Calculated properties

When an O atom (bonded to 1 In and 2 Ga; 3.94 Å from the defect) at an O vacancy (charge +2; the missing O was bonded to 1 In and 2 Ga; nearest metals In at 2.4 Å, Ga at 2.5 Å, Ga at 2.6 Å, Ga at 2.8 Å and Ga at 3.2 Å) in amorphous In-Ga oxide (In:Ga = 1:2) is calculated with r²SCAN (remark: not checked against measurements; a learned potential made the glass; includes a lasting rearrangement of the glass; without the cell's charged background, about 0.2 eV higher per unit of positive charge; with the core hole its sign may differ), the O 1s XPS binding energy shift (initial-state approximation) referenced to the mean of all O sites in the defect-free film is 0.18 eV and the defect-induced initial-state shift in the O 1s binding energy of the same atom is 0.29 eV. When an O atom (bonded to 2 Ga and 1 Zn; 2.50 Å from the defect) at an O vacancy (charge +2; the missing O was bonded to 3 Ga; nearest metals Ga at 2.3 Å, Ga at 2.3 Å, Ga at 2.9 Å, Ga at 3.0 Å and Zn at 3.3 Å) in amorphous gallium zinc oxide with an atomic Ga:Zn ratio of 5:1 is calculated with r²SCAN (remark: not checked against measurements; a learned potential made the glass; includes a lasting rearrangement of the glass; without the cell's charged background, about 0.2 eV higher per unit of positive charge; with the core hole its sign may differ), the O 1s XPS binding energy shift (initial-state approximation) referenced to the mean of all O sites in the defect-free film is -0.11 eV and the defect-induced initial-state shift in the O 1s binding energy of the same atom is 0.47 eV. We ran r²SCAN on an O atom (bonded to 3 Ga; 2.92 Å from the defect) at an O vacancy holding one H (charge +1; as H on metal; the missing O was bonded to 2 Ga and 1 Zn; nearest metals Ga at 1.8 Å, Zn at 2.1 Å, Ga at 2.7 Å, Ga at 3.6 Å and Ga at 3.6 Å) in amorphous gallium zinc oxide with an atomic Ga:Zn ratio of 2:1 (remark: not checked against measurements; a learned potential made the glass; without the cell's charged background, about 0.2 eV higher per unit of positive charge; with the core hole its sign may differ) and found that its O 1s XPS binding energy shift (initial-state approximation) referenced to the mean of all O sites in the defect-free film is 0.04 eV and its defect-induced initial-state shift in the O 1s binding energy of the same atom is -0.04 eV. We ran r²SCAN on an O atom (bonded to 3 Ga; 2.73 Å from the defect) at interstitial H (charge -1; as a hydroxyl; nearest metals Ga at 2.4 Å, In at 2.7 Å, Ga at 3.0 Å, Ga at 3.3 Å and Ga at 3.4 Å) in amorphous In-Ga-Zn-O (In:Ga:Zn = 1:4:1) (remark: not checked against measurements; a learned potential made the glass; metals trap two of the electrons, and in HSE06 such forms are almost never as stable as charge +1; includes a lasting rearrangement of the glass; without the cell's charged background, about 0.2 eV higher per unit of positive charge; with the core hole its sign may differ) and found that its O 1s XPS binding energy shift (initial-state approximation) referenced to the mean of all O sites in the defect-free film is -0.14 eV and its defect-induced initial-state shift in the O 1s binding energy of the same atom is 0.17 eV. We ran r²SCAN on an O atom (bonded to 3 In and 1 Ga; 3.80 Å from the defect) at interstitial H (charge -1; as H on metal; nearest metals In at 1.8 Å, Ga at 1.9 Å, In at 2.5 Å, Zn at 2.6 Å and In at 3.2 Å) in amorphous In-Ga-Zn-O (In:Ga:Zn = 2:3:1) (remark: not checked against measurements; a learned potential made the glass; usually not the lowest form at this charge; without the cell's charged background, about 0.2 eV higher per unit of positive charge; with the core hole its sign may differ) and found that its O 1s XPS binding energy shift (initial-state approximation) referenced to the mean of all O sites in the defect-free film is 0.99 eV and its defect-induced initial-state shift in the O 1s binding energy of the same atom is 0.01 eV. When an O atom (bonded to 3 In; 2.39 Å from the defect) at interstitial H (charge -1; as H on metal; nearest metals In at 1.8 Å, In at 1.8 Å, Ga at 3.0 Å, Ga at 3.1 Å and In at 3.3 Å) in amorphous indium gallium oxide with an atomic In:Ga ratio of 2:1 is calculated with r²SCAN (remark: not checked against measurements; a learned potential made the glass; usually not the lowest form at this charge; without the cell's charged background, about 0.2 eV higher per unit of positive charge; with the core hole its sign may differ), the O 1s XPS binding energy shift (initial-state approximation) referenced to the mean of all O sites in the defect-free film is -0.35 eV and the defect-induced initial-state shift in the O 1s binding energy of the same atom is -0.32 eV. We ran r²SCAN on an O atom (bonded to 3 In and 1 Ga; 1.95 Å from the defect) at an O vacancy (charge +2; the missing O was bonded to 3 In and 1 Ga; nearest metals In at 1.9 Å, In at 2.2 Å, Ga at 2.4 Å, In at 2.6 Å and In at 3.3 Å) in amorphous In-Ga oxide (In:Ga = 3:1) (remark: not checked against measurements; a learned potential made the glass; without the cell's charged background, about 0.2 eV higher per unit of positive charge; with the core hole its sign may differ) and found that its O 1s XPS binding energy shift (initial-state approximation) referenced to the mean of all O sites in the defect-free film is 0.48 eV and its defect-induced initial-state shift in the O 1s binding energy of the same atom is 0.69 eV. When an O atom (bonded to 2 Ga and 1 Zn; 2.86 Å from the defect) at an O vacancy (charge 0; the missing O was bonded to 1 Ga and 2 Zn; nearest metals Ga at 1.5 Å, Zn at 1.5 Å, Zn at 1.9 Å, Ga at 3.0 Å and Zn at 3.3 Å) in amorphous Ga-Zn oxide (Ga:Zn = 1:2) is calculated with r²SCAN (remark: not checked against measurements; a learned potential made the glass; with the core hole its sign may differ), the O 1s XPS binding energy shift (initial-state approximation) referenced to the mean of all O sites in the defect-free film is -0.11 eV and the defect-induced initial-state shift in the O 1s binding energy of the same atom is -0.19 eV. We ran r²SCAN on an O atom (bonded to 2 In and 1 Zn; to 3 In and 1 Zn without the defect; 3.67 Å from the defect) at interstitial H (charge +1; as a hydroxyl; nearest metals In at 2.6 Å, In at 2.6 Å, In at 2.6 Å, In at 2.8 Å and Zn at 2.8 Å) in amorphous indium zinc oxide with an atomic In:Zn ratio of 5:1 (remark: not checked against measurements; a learned potential made the glass; includes a lasting rearrangement of the glass; without the cell's charged background, about 0.2 eV higher per unit of positive charge; with the core hole its sign may differ) and found that its O 1s XPS binding energy shift (initial-state approximation) referenced to the mean of all O sites in the defect-free film is -0.49 eV and its defect-induced initial-state shift in the O 1s binding energy of the same atom is -0.34 eV. When an O vacancy holding one H (charge -1; with two electrons trapped on metals) in amorphous InGaZnO4 with a low mass density of 5.53 g cm⁻³ is calculated with r²SCAN (remark: not checked against measurements; a learned potential made the glass; without the cell's charged background, about 0.2 eV higher per unit of positive charge; with the core hole its sign may differ; some sites may ionize in a larger cell; some sites aren't minima in HSE06; some sites include a lasting rearrangement of the glass; most sites are probably less stable than at charge +1), the defect-induced change in the average initial-state 1s binding energy of the same oxygen atoms within 4 Å of the defect (mean across 29 sites) is -0.07 eV, the defect-induced change in the average initial-state 1s binding energy of the same oxygen atoms within 4 Å of the defect (minimum across 29 sites) is -0.29 eV and the maximum over 29 defect sites of the mean initial-state O 1s core-level binding-energy shift of O atoms within 4 Å of the defect, relative to the same atoms without the defect is 0.20 eV. When an O atom (bonded to 3 In and 1 Zn; 3.56 Å from the defect) at interstitial H (charge +1; as a hydroxyl; nearest metals In at 2.6 Å, In at 2.7 Å, In at 2.8 Å, Zn at 3.0 Å and In at 3.1 Å) in amorphous indium zinc oxide with an atomic In:Zn ratio of 1:1 is calculated with r²SCAN (remark: not checked against measurements; a learned potential made the glass; without the cell's charged background, about 0.2 eV higher per unit of positive charge; with the core hole its sign may differ), the O 1s XPS binding energy shift (initial-state approximation) referenced to the mean of all O sites in the defect-free film is 0.63 eV and the defect-induced initial-state shift in the O 1s binding energy of the same atom is 0.17 eV. When an O atom (of a hydroxyl; neighbours Zn at 2.00 Å (which has 4 O), Ga at 2.14 Å (5 O), In at 2.46 Å (6 O); H at 0.970 Å; 0.97 Å from the defect) at interstitial H (charge -1; as a hydroxyl; nearest metals Zn at 2.7 Å, Ga at 2.7 Å, Ga at 2.9 Å, In at 2.9 Å and Ga at 3.2 Å) in amorphous In-Ga-Zn-O (In:Ga:Zn = 1:3:2) is calculated with r²SCAN (remark: not checked against measurements; a learned potential made the glass; metals trap two of the electrons, and in HSE06 such forms are almost never as stable as charge +1; without the cell's charged background, about 0.2 eV higher per unit of positive charge; with the core hole its sign may differ), the O 1s XPS binding energy shift (initial-state approximation) referenced to the mean of all O sites in the defect-free film is 0.50 eV and the defect-induced initial-state shift in the O 1s binding energy of the same atom is 0.49 eV. We ran r²SCAN on an O atom (bonded to 2 In and 1 Zn; 2.61 Å from the defect) at an O vacancy with one H 3.8 Å away (charge -1; as H on metal; the missing O was bonded to 3 In and 1 Zn; the metals nearest to the vacant site are Zn at 1.8 Å, In at 1.8 Å, In at 2.2 Å, Zn at 2.9 Å and In at 3.2 Å) in amorphous indium zinc oxide with an atomic In:Zn ratio of 2:1 (remark: not checked against measurements; a learned potential made the glass; it may ionize in a larger cell; metals trap two of the electrons, and in HSE06 such forms are almost never as stable as charge +1; without the cell's charged background, about 0.2 eV higher per unit of positive charge; with the core hole its sign may differ) and found that its O 1s XPS binding energy shift (initial-state approximation) referenced to the mean of all O sites in the defect-free film is -0.25 eV and its defect-induced initial-state shift in the O 1s binding energy of the same atom is 0.10 eV. We ran r²SCAN on an O atom (bonded to 1 In and 3 Zn; 4.00 Å from the defect) at interstitial H (charge +1; as a hydroxyl; nearest metals Zn at 2.3 Å, Zn at 2.4 Å, Zn at 2.5 Å, In at 2.6 Å and Zn at 2.7 Å) in amorphous indium zinc oxide with an atomic In:Zn ratio of 1:2 (remark: not checked against measurements; a learned potential made the glass; includes a lasting rearrangement of the glass; without the cell's charged background, about 0.2 eV higher per unit of positive charge; with the core hole its sign may differ) and found that its O 1s XPS binding energy shift (initial-state approximation) referenced to the mean of all O sites in the defect-free film is 0.52 eV and its defect-induced initial-state shift in the O 1s binding energy of the same atom is -0.13 eV. We ran r²SCAN on an O atom (bonded to 3 In; 3.14 Å from the defect) at interstitial H (charge -1; as a hydroxyl; nearest metals Zn at 2.6 Å, In at 2.9 Å, In at 2.9 Å, Ga at 3.0 Å and In at 3.1 Å) in amorphous In-Ga-Zn oxide (In:Ga:Zn = 3:1:1) (remark: not checked against measurements; a learned potential made the glass; it may ionize in a larger cell; metals trap two of the electrons, and in HSE06 such forms are almost never as stable as charge +1; without the cell's charged background, about 0.2 eV higher per unit of positive charge; with the core hole its sign may differ) and found that its O 1s XPS binding energy shift (initial-state approximation) referenced to the mean of all O sites in the defect-free film is -0.22 eV and its defect-induced initial-state shift in the O 1s binding energy of the same atom is -0.15 eV. We ran r²SCAN on an O atom (of a hydroxyl; neighbours Zn at 2.06 Å (which has 4 O), Zn at 2.15 Å (4 O), In at 2.25 Å (6 O); H at 0.973 Å; 0.97 Å from the defect) at interstitial H (charge +1; as a hydroxyl; nearest metals Zn at 2.4 Å, Zn at 2.5 Å, In at 2.6 Å, Ga at 2.6 Å and Ga at 2.8 Å) in amorphous In-Ga-Zn-O (In:Ga:Zn = 4:1:1) (remark: not checked against measurements; a learned potential made the glass; without the cell's charged background, about 0.2 eV higher per unit of positive charge; with the core hole its sign may differ) and found that its O 1s XPS binding energy shift (initial-state approximation) referenced to the mean of all O sites in the defect-free film is 1.27 eV and its defect-induced initial-state shift in the O 1s binding energy of the same atom is 1.91 eV.